Computed values

[r2SCAN on HSE06 geometries] GaN, pair made of B incorporated on the Ga sublattice and a Ga interstitial, charge 0, spin 1/2, about Cs symmetry, nucleus: Ga with 3 N at 1.93 to 1.95 Å and 1 B at 2.02 Å, 2.74 Å from the atom with the most spin: quadrupole coupling eQVzz/h of ⁶⁹Ga = 11.8 MHz, net spin on the atom (in its Voronoi cell) = 0.133 electrons
[LAK on r2SCAN geometries] BP (F-43m) with a substitutional carbon concentration of 1.3×10²¹ cm⁻³ (3.12% of the boron sublattice), periodic neutral impurities, r2SCAN lattice of the undoped host, spin-orbit coupling neglected (remark: not checked against measurements): Fermi level above the conduction band edge (undoped host with as many electrons in rigid bands) = 0.296 eV, density of states at the Fermi level (undoped host with as many electrons in rigid bands) = 6.9e+21 per eV per cm³